First-principles data

Compound	Case	Theory	Remark	Total ionisation cross section σ_ion for 70 eV electrons [Å²]	Total ionisation cross section σ_ion for 100 eV electrons [Å²]	Total ionisation cross section σ_ion for 200 eV electrons [Å²]	Total ionisation cross section σ_ion for 500 eV electrons [Å²]	Total ionisation cross section σ_ion for 1000 eV electrons [Å²]
gaseous Te(CF3)Cl	name: chloro(trifluoromethyl)tellurium	binary-encounter-Bethe (BEB) theory on G0W0 levels//ωB97X-D3(BJ)	not checked against measurements	12.7	12.6	10.4	6.35	3.92
gaseous SrBr2	name: strontium dibromide	binary-encounter-Bethe (BEB) theory on G0W0 levels//ωB97X-D3(BJ)	not checked against measurements	13.2	11.9	8.55	4.64	2.72
gaseous Pd(hfac)	name: (hexafluoroacetylacetonato)palladium	binary-encounter-Bethe (BEB) theory on G0W0 levels//ωB97X-D3(BJ)	not checked against measurements	23.6	24.6	21.8	14.0	8.85
gaseous ZnCl(NC4H8)	name: chloro(pyrrolidino)zinc	binary-encounter-Bethe (BEB) theory on G0W0 levels//ωB97X-D3(BJ)	not checked against measurements	19.2	18.9	15.5	9.47	5.88
gaseous AsMe2(OSiMe3)	name: dimethyl(trimethylsiloxy)arsine	binary-encounter-Bethe (BEB) theory on Hartree-Fock orbitals with an ωB97M-V threshold	not checked against measurements	22.4	21.7	17.1	9.91	5.98
gaseous Pd(allyl)H	name: (allyl)hydridopalladium	binary-encounter-Bethe (BEB) theory on G0W0 levels//ωB97X-D3(BJ)	not checked against measurements	15.5	15.1	12.1	7.24	4.42
gaseous GeH2F	name: fluorogermyl radical	binary-encounter-Bethe (BEB) theory on G0W0 levels//ωB97X-D3(BJ)	not checked against measurements	5.20	5.11	4.15	2.49	1.53
gaseous Sb(SH)3	name: tris(sulfanyl)antimony	binary-encounter-Bethe (BEB) theory on G0W0 levels//ωB97X-D3(BJ)	not checked against measurements	17.7	16.3	11.9	6.54	3.85
gaseous Mo(OH)3	name: trihydroxomolybdenum	binary-encounter-Bethe (BEB) theory on G0W0 levels//ωB97X-D3(BJ)	not checked against measurements	11.8	11.8	9.90	6.08	3.75
gaseous SnBr3	name: tin tribromide	binary-encounter-Bethe (BEB) theory on G0W0 levels//ωB97X-D3(BJ)	not checked against measurements	16.7	15.4	11.3	6.21	3.66
gaseous ZnEt(SH)	name: ethyl(sulfanyl)zinc	binary-encounter-Bethe (BEB) theory on G0W0 levels//ωB97X-D3(BJ)	not checked against measurements	13.4	13.0	10.5	6.41	4.01
gaseous SiH(NMe2)3	name: tris(dimethylamino)silane (3DMAS)	binary-encounter-Bethe (BEB) theory on G0W0 levels//ωB97X-D3(BJ)	not checked against measurements	29.7	28.7	22.6	13.1	7.93
gaseous InMe2(acac)	name: (acetylacetonato)dimethylindium	binary-encounter-Bethe (BEB) theory on G0W0 levels//ωB97X-D3(BJ)	not checked against measurements	26.7	26.3	21.4	12.9	7.88
gaseous PH2(NiPr2)	name: (diisopropylamino)phosphine	binary-encounter-Bethe (BEB) theory on G0W0 levels//ωB97X-D3(BJ)	not checked against measurements	24.6	23.7	18.4	10.7	6.41
gaseous RuI(CO)	name: carbonyliodoruthenium	binary-encounter-Bethe (BEB) theory on G0W0 levels//ωB97X-D3(BJ)	not checked against measurements; a ground state's spin is unsure	14.5	13.8	10.8	6.34	3.84